Computed values

rhombohedral perovskite BiAlO3 by HSE06 -> calculated band gap 4.1 eV